## a-InGaZnO4 obtained at a quenching rate of 3 K ps⁻¹, In atom (bonded to 6 O; 2.78 Å from the defect) at interstitial H (charge +1; as a hydroxyl; nearest metals Zn at 2.4 Å, In at 2.6 Å, In at 2.7 Å, In at 2.8 Å and In at 2.8 Å)
LAK on r2SCAN geometries results
remark: such values missed their lab check, which had only other elements; a learned potential made the glass
quadrupole coupling C_Q of ¹¹⁵In: -129 MHz

## OH-terminated amorphous SiO2 (4.1 OH nm⁻²), reaction O-H* + Hf(MeCp)2Me(OMe) → O-Hf(MeCp)2(OMe)* + CH4 (Hf(MeCp)2Me(OMe) = methoxo(methyl)bis(methylcyclopentadienyl)hafnium) at a full inhibitor layer of trimethoxy(propyl)silane (bound by Si(nPr)(OMe)3 + H* → SiC5H13O2* + CH4O; 2.8 per nm²), 1.45 nm² cell, gas at 10 Pa
transition-state theory on ωB97M-V//r2SCAN+rVV10 results
remark: not checked against measurements; a structure isn't fully relaxed; from a constrained structure, not a true saddle; one patch of a glass that a learned potential made; the final products' energy is unknown; the slab has a lower form; with estimated vibrations
log10 of the net rate per site in s⁻¹, ignoring competing reactions (150 °C): -40.6
log10 of the net rate per site in s⁻¹, ignoring competing reactions (250 °C): -33.6
log10 of the net rate per site in s⁻¹, ignoring competing reactions (350 °C): -28.8